[PBEsol ΔSCF on r2SCAN+rVV10 geometries] bare Ru(0001) slab, surface Ru atom (bonded to 9 Ru, and to O of the adsorbate; level with the adsorbate-free surface's top heavy atom; one of 5 alike) beside reacted MeSO3H (split into CH3O2S (on Ru) and OH (on Ru)), surface concentration Γ = 0.99 nm⁻² (remark: its lab check passed, but had no case like this; other products may be lower): Ru 3d5/2 core-level binding energy relative to E_F (calibrated against one experimental peak) = 279.82 eV, Ru 3d5/2 binding energy shift relative to the substrate peak = -0.17 eV
[r2SCAN ΔSCF on r2SCAN+rVV10 geometries] bare RuAl(110), Ru atom (bonded to 6 C, and to 2 Al and 2 Ru of the surface) of intact adsorbed (2,4-dimethylpentadienyl)(ethylcyclopentadienyl)ruthenium, coverage 1.00 per nm² (remark: its lab check passed, but had no case like this; partly dissociated, with a bond stretched by over 18%; its calibration, in a metal, may not carry over; less sure for a transition metal in a compound): Ru 3d5/2 core-level binding energy relative to E_F (calibrated against one experimental peak) = 279.54 eV